DFT results

We ran r2SCAN+U on triclinic Sr6Ni4Ga2O17 (P-1, No. 2) and found that its ΔE_f is -2.08 eV per atom.

When orthorhombic LaYNiI (Pnma, No. 62) is calculated with r2SCAN+rVV10, the ΔE_f is -0.77 eV per atom.

When Tl2HgSnTe4 (I-42m) is calculated with r2SCAN+rVV10, the ΔE_f is -0.29 eV per atom.

When tetragonal HgSnAs2 (I-42d, No. 122) is calculated with r2SCAN+rVV10, the ΔE_f is -0.04 eV per atom.

When orthorhombic ordered Hf0.5Zr0.5Ge (Amm2, No. 38) is calculated with r2SCAN, the ΔE_f is -0.77 eV per atom.

When Th2RuPdPb (Pmc21) is calculated with PBEsol, the ΔE_f is -0.61 eV per atom.

We ran r2SCAN on cubic AcRh3B (Pm-3m, No. 221) and found that its ΔE_f is -0.65 eV per atom.

We ran r2SCAN on cubic LuOsGa3 (Pm-3m, No. 221) and found that its ΔE_f is -0.51 eV per atom.

When GdPdP (P63/mmc) is calculated with r2SCAN, the ΔE_f is -1.35 eV per atom.

We ran r2SCAN on rhombohedral MgPd2Ga2Sn (R3m, No. 160) and found that its ΔE_f is -0.45 eV per atom.

When trigonal Rb2ScInO4 (P-3m1, No. 164) is calculated with r2SCAN, the ΔE_f is -2.33 eV per atom.

When tetragonal UNi10Si2 (P4/nmm, No. 129) is calculated with r2SCAN, the ΔE_f is -0.37 eV per atom.